dried amorphous SiO<sub>2</sub> surface exposing strained Si sites (free OH density 1.4 nm⁻²), reaction BuSH → SBu* + H* (by S-H scission, opening one of the surface's Si-O bonds; BuSH = butanethiol), 1.45 nm² surface unit cell
functional: r2SCAN+rVV10
remark: one patch of a glass that a learned potential made; the slab has a lower form
Bader charge of the reacting O atom at the transition state: -1.54 e
Bader charge of the reacting Si atom at the transition state: 3.24 e
Bader charge of the reacting S atom at the transition state: -0.52 e
Bader charge of the reacting H atom at the transition state: 0.35 e